[r2SCAN+rVV10 on rescaled rev-vdW-DF2 geometries] Rh(110) with one Rh atom 5.2 Å below the surface replaced by C, C relaxes off the site (remark: the same calculation in rev-vdW-DF2 missed its lab check on pure metals): E_sub (C from CH₄(g) − 2 H₂(g), Rh to Rh(s)) = 3.52 eV
[transition-state theory on ωB97M-V//PBE0-D3(BJ)] gas-phase reaction WO2I2 + SiH4 → WO2HI + SiH3I (remark: not checked against measurements): log10 of the rate per molecule in s⁻¹ at a co-reactant partial pressure of 100 Pa and 200 °C = -9.7, log10 of the rate per molecule in s⁻¹ at a co-reactant partial pressure of 100 Pa and 300 °C = -7.5, log10 of the rate per molecule in s⁻¹ at a co-reactant partial pressure of 100 Pa and 400 °C = -6.0
[ωB97M-V//ωB97X-D3(BJ)] AsBr⁻ formation by gas-phase elimination of atomic F from AsFBr⁻ (remark: not checked against measurements; a ground state's spin is unsure): reaction energy for dissociation at 0 K = 4.50 eV
[r2SCAN molecular dynamics] bare Si(100), with buckled dimers (p(2×2)), recoil ejection of Si from the surface, kick 25° from the outward normal at a random open azimuth to the Si atom, which has 3 Si-Si bonds to the surface and is outermost, 1.18 nm² cell at 0 K, one trajectory after a recoil of 9.555 eV: backward pull on the Si atom 7.89 fs into the trajectory = 2.39 eV/Å, backward pull on the Si atom 15.16 fs into the trajectory = 3.24 eV/Å, backward pull on the Si atom 23.26 fs into the trajectory = 2.96 eV/Å, backward pull on the Si atom 34 fs into the trajectory = 2.11 eV/Å, backward pull on the Si atom 46.1 fs into the trajectory = 1.43 eV/Å, backward pull on the Si atom 61.23 fs into the trajectory = 1.26 eV/Å
[r2SCAN+rVV10] otherwise clean Ta(110) slab with adsorbed Hf(N(CH3)2)4, coverage 0.81 per nm², intact: adsorbate charge state from Bader charge analysis (net charge, electron gain negative) = -0.63 e, adsorption-induced work function change = -1.82 eV
[DFT-r2SCAN] oxygen vacancy in an O-excess (1.8 nm⁻²) stack of amorphous SiO₂ between W(110) electrodes, 1.7 Å from the electrode's outer plane at interface 1, at a site bonded to 1 Si + 2 W, 8.8×10¹³ per cm² (remark: one site in one model): ΔN_Bader of the electrode due to the defect (positive for electrons gained) = 0.38, shortest W–W interatomic distance across the vacancy = 2.65 angstrom
[rev-vdW-DF2] BH2N(CH3)2 adsorbed on W(110): smallest bond length between B of the adsorbate and W of the surface = 2.30 angstrom, smallest bond length between H of the adsorbate and W of the surface = 1.94 angstrom, smallest bond length between N of the adsorbate and W of the surface = 2.27 angstrom, intra-adsorbate B–H bond length = 1.30 angstrom, intra-adsorbate B–N bond length = 1.52 angstrom, intra-adsorbate N–C bond length = 1.48 angstrom
[LAK on r2SCAN geometries] indium gallium oxide (amorphous, 1 In per 2 Ga), In atom (bonded to 5 O; 2.76 Å from the defect) at an O vacancy (charge 0; the missing O was bonded to 2 In and 2 Ga; nearest metals Ga at 1.8 Å, In at 1.8 Å, Ga at 2.2 Å, In at 2.8 Å and Ga at 3.5 Å) (remark: such values missed their lab check, which had only other elements; a learned potential made the glass; includes a lasting rearrangement of the glass): ¹¹⁵In NQCC (C_Q) = 459 MHz
[optB88-vdW//r2SCAN+rVV10] pristine TiN(100), reaction [C4H7O]* + Ru(tmm)(CO)3 → [C4H7O]Ru(tmm)(CO)2* + CO (Ru(tmm)(CO)3 = tricarbonyl(trimethylenemethane)ruthenium) at a full inhibitor layer of butanal (bound by butanal → C4H7O* + ½ H2; 5.6 per nm²), 1.78 nm² cell (remark: not checked against measurements; an unconfirmed saddle): TS energy relative to separated reactants = 2.25 eV
[ωB97M-V//r2SCAN+rVV10] methylated amorphous SiO₂ with 2.8 × 10¹⁴ Si-CH₃/cm² and 1.4 × 10¹⁴ OH/cm² (SiOCH model), reaction O-[C6H15Si]* + Ru(EtCp)2 → O-Ru(EtCp)* + [C6H15Si]EtCp (Ru(EtCp)2 = bis(ethylcyclopentadienyl)ruthenium) at a full inhibitor layer of butyl(dimethylamino)dimethylsilane (bound by SiMe2(nBu)(NMe2) + H* → SiC6H15* + C2H7N; 0.7 per nm²), 1.45 nm² cell (remark: not checked against measurements; a higher saddle may lie on the way; from a constrained structure, not a true saddle; one patch of a glass that a learned potential made; the slab may have a lower form): TS energy relative to separated reactants = 3.13 eV, ETS − EIS, with the adsorbed state as initial state (IS) = 3.93 eV
[r2SCAN+rVV10] a free-standing (100) film of 8 cation layers cut from antipolar orthorhombic (Pbca) ZrO2, indexed on a 10.1 × 5.3 × 5.1 Å cell, bare (remark: the same calculation in HSE06 missed its lab check; the k-mesh can miss a band edge): ionization energy from the bulk VBM averaged over both surfaces = 7.75 eV
[ωB97M-V//ωB97X-D3(BJ)] the gas-phase dissociation GaHF → GaF + H (remark: not checked against measurements): BDE(0 K) = 0.78 eV
[HSE06 on r2SCAN geometries] indium gallium oxide (amorphous, 2 In per 1 Ga), Ga atom (bonded to 4 O; 3.46 Å from the defect) at an O vacancy (charge 0; the missing O was bonded to 2 In and 1 Ga; nearest metals In at 1.5 Å, In at 1.8 Å, Ga at 1.9 Å, Ga at 3.5 Å and In at 3.6 Å) (remark: such values missed their lab check; a learned potential made the glass): ⁷¹Ga quadrupolar coupling constant C_Q = -12.5 MHz
[RPBE-D3//r2SCAN+rVV10] Zr(NMe2)4 adsorbed on β-Si3N4(0001) with 6.0 F and 6.0 NH per nm², coverage 0.67 per nm², intact (remark: not checked against measurements; at best metastable, as a reacted form is lower in r2SCAN+rVV10): adsorption energy E_ads (negative = exothermic) = -0.63 eV
[DFT-PBEsol] wurtzite-structure GaN with 12.5% of its cation sites occupied by B, stress-free, one quasi-random Ga42B6N48 cell (remark: the same calculation in r2SCAN+rVV10 missed its lab check): basal-plane high-frequency permittivity ε∞,11, 3 ∥ c = 5.79, electronic dielectric constant along [0001] = 6.01
[r2SCAN+rVV10] a-SiOC (9 at.% C, H-free, Si₄₂C₁₀O₆₄ supercell), one HCl molecule, at one cell's bottleneck, in a ring of 7 Si and 7 O atoms, centred 2.33 Å from the nearest atom of the undisturbed glass, closest contact H to O 2.19 Å (remark: not checked against measurements; the glass is a bond-switching model; for the intact gas, which may also react with the glass): overall permeation barrier along the optimal minimum-energy path (MEP) through the glass, referenced to the isolated gas species = 1.10 eV, diffusion barrier (highest point on the lowest-barrier path through the glass, relative to the lowest-energy site) = 1.58 eV, ZPE correction to the permeation barrier = 0.06 eV
[binary-encounter-Bethe (BEB) theory on Hartree-Fock orbitals with an ωB97M-V threshold] gaseous AsH2(SiMe3), name: (trimethylsilyl)arsine (remark: not checked against measurements): kiz (Maxwellian, Te = 2 eV) = 5.4e-16 m³/s, kiz (Maxwellian, Te = 3 eV) = 4.1e-15 m³/s, kiz (Maxwellian, Te = 5 eV) = 2.5e-14 m³/s, kiz (Maxwellian, Te = 10 eV) = 1.2e-13 m³/s
[DFT-r2SCAN] wurtzite gallium mononitride (space group P6₃mc), (Sn_Ga–Nᵢ) defect complex, charge 0: Bader effective charge of an individual N atom at a distance of 2.9 Å from the defect center = -1.60 e, Bader effective charge of an individual Ga atom at a distance of 3.0 Å from the defect center = 1.62 e, Bader effective charge of an individual Ga atom at a distance of 3.1 Å from the defect center = 1.60 e, Bader effective charge of an individual N atom at a distance of 3.1 Å from the defect center = -1.60 e, Bader effective charge of an individual N atom at a distance of 3.2 Å from the defect center = -1.60 e, Bader effective charge of an individual N atom at a distance of 3.4 Å from the defect center = -1.61 e
[harmonic transition-state theory on optB88-vdW//rev-vdW-DF2] the reaction N2H4* → NH2NH* + H* on Mo(110) precovered with 1.7 (CH3)3CN per nm², 1.75 nm² cell (remark: the same calculation in rev-vdW-DF2 missed its lab check on clean surfaces' barriers; any barrier to entering the layer is left out): common logarithm of the reaction probability per surface collision from the gas phase at 300 °C, layer blocking not included = 0.0
[DFT-r2SCAN] InAs (F-43m) with Be on 3.12% of the In sites (5.6×10²⁰ cm⁻³), periodic array of neutral dopants, at the undoped r2SCAN+rVV10 lattice (remark: not checked against measurements): average relative change in lattice parameter for an unconstrained cell = -0.496 %, doping-induced linear strain coefficient β (ε = βN) = -8.93 Å³, theoretical band gap change due to dopant-induced lattice strain alone = 0.082 eV
[PW6B95-D3(BJ)//ωB97X-D3(BJ)] the product complex of the gas-phase protolysis Ir(acac)(cod) + CH3OH → Ir(CH3O)(cod) + Hacac, singlet; Hacac: acetylacetone (enol), acac: acetylacetonate, cod: 1,5-cyclooctadiene (remark: not checked against measurements): H_rel (298 K, separated reactants as zero) = 61.6 kJ mol⁻¹
[DFT-HSE06] N DB with three Ga back bonds near the Si₃N₄/GaN interfaces on the polar faces, 1.0 Å into the GaN from interface 2, the N face, (000-1), of GaN against Si3N4 (remark: one site in one model; this method failed its lab check on Si and SiC): thermodynamic charge-state transition energy (0/-1) from the valence band top of GaN = 1.32 eV, Ec − E(0/-1), GaN = 1.89 eV, ε(0/-1) − E_VBM, a-Si₃N₄ = 1.05 eV, energy from the 0/-1 transition level up to the amorphous Si₃N₄ CBM = 3.40 eV
[B3LYP-D4/C-PCM] first transition state in the aqueous cleavage of the Si-O bond of SiF3-OSO2OH (a cluster model of SiO2 in sulfuric acid) by HF, 3 further explicit waters, etchant at 1 mol/L, associative path; at this point: Si-F forms and 2 H transfers: silicon–oxygen separation along the bond to the leaving group = 1.629 angstrom, imaginary frequency (absolute value) = 200 cm⁻¹, Si···F distance for the bond being formed = 2.284 angstrom, bond angle between the attacking and departing groups = 81 deg
[optB86b-vdW on r2SCAN geometries] TiAl3 (space group I4/mmm), Pt migration by the vacancy mechanism, on Al's site, paired with a vacancy of Al, rich limits set by the pure elements or spontaneous vacancies, ignoring other compounds (remark: the same calculation in r2SCAN missed its lab check; an upper bound; diffusion in real samples may be far faster): Q with thermal equilibrium vacancies (Ti-rich limit) = 2.91 eV, Q with thermal equilibrium vacancies (Al-rich limit) = 3.45 eV
[rev-vdW-DF2] pristine Co(0001), ordered monolayer of the amine C8H19N (R-NH2 → RNH2*, R = octyl), 4.76 molecules per nm², 1 per cell: total number of gauche linkages in the tails = 0 per cell, average number of bonds to the surface = 1 per molecule, bond distance between the adsorbate N and the surface Co = 2.11 angstrom
[r2SCAN+rVV10//rev-vdW-DF2] Ir(Me-amd) adsorbed on Al/Ir-terminated IrAl(110), Me-amd: N,N'-dimethylacetamidinate (remark: the same calculation in rev-vdW-DF2 missed its lab check): formation energy referenced to solid Ir and gas-phase CH₄, NH₃ and H₂ = 5.15 eV
[r2SCAN ΔSCF on r2SCAN+rVV10 geometries] pristine Cu(111), surface Cu atom (bonded to 9 Cu, and to Cl of the adsorbate; 0.1 Å above the adsorbate-free surface's top heavy atom; one of 4 alike) beside reacted SiCl4 (split into Cl3Si (on Cu) and Cl (on Cu)), coverage 1.14 per nm² (remark: its lab check passed, but had no case like this; other products may be lower): binding energy of the Cu 2p3/2 photoemission line (zero at the Fermi level, calibrated using one measured line) = 932.55 eV, Cu 2p3/2 chemical shift referenced to the substrate's own Cu 2p3/2 line = -0.25 eV, initial-state contribution to the Cu 2p3/2 core-level shift relative to the substrate peak = -0.36 eV, Cu 2p3/2 final-state shift vs. the substrate line = 0.11 eV
[transition-state theory on ωB97M-V//r2SCAN+rVV10] amorphous HfO₂ with 6.7 OH per 100 Å² of surface, dichlorobis(cyclopentadienyl)hafnium adsorbed on a full inhibitor layer of bis(dimethylamino)dimethylsilane (bound by SiMe2(NMe2)2 + H* → SiC4H12N* + C2H7N; 1.7 per nm²), 1.19 nm² cell (remark: not checked against measurements; one patch of a glass that a learned potential made; with estimated vibrations): Arrhenius activation energy for molecular desorption (250 °C) = 0.67 eV, log10[k_des,mol (s⁻¹)] at 150 °C = 9.6, log10[k_des,mol (s⁻¹)] at 250 °C = 11.2, log10[k_des,mol (s⁻¹)] at 350 °C = 12.2
[r2SCAN on HSE06 geometries] c-diindium trioxide, point defect Mn_In, charge 0, spin 2, on the In site with 6 O at a mean 2.19 Å, about C2 symmetry, nucleus: In with 6 O at 2.14 to 2.25 Å, 3.39 Å from the atom with the most spin, mean of 2 alike: NQCC of ¹¹⁵In = -125 MHz, net spin within the atom's Voronoi cell = 0.003 electrons
[r2SCAN+rVV10//rev-vdW-DF2] reaction Ru(EtCp)(dmpd)* → Ru(cyclo[C(CHCH3)CHCHCHCH])(dmpd)* + H* on Ru(0001) precovered with 0.6 (EtCp) per nm², 1.59 nm² cell, dmpd: 2,4-dimethylpentadienyl (remark: the same calculation in rev-vdW-DF2 missed its lab check on clean surfaces' barriers; any barrier to entering the layer is left out): transition-state energy referenced to the vapour-phase reactant = -1.25 eV
[r2SCAN on HSE06 geometries] 4H-carborundum, (Oᵢ–Oᵢ) defect complex, 4H polytype, charge -1, spin 1/2, about C1 symmetry, nucleus: Si with 4 C at 1.86 to 1.90 Å, 1.86 Å from the atom with the most spin (remark: this charge is never the stable one; the isotropic part lacks core polarization): ²⁹Si a_iso = 16.0 MHz, A_dip(²⁹Si) (A∥ = A_iso + 2A_dip) = -1.80 MHz
[scalar-relativistic ωB97M-V] pair of neutral Y and In atoms in vacuum, lowest electronic state found, relative to the separate atoms (remark: not checked against measurements): E_int at R = 2.2 Å = 2.060 eV, E_int at R = 2.4 Å = 0.318 eV, E_int at R = 2.6 Å = -0.538 eV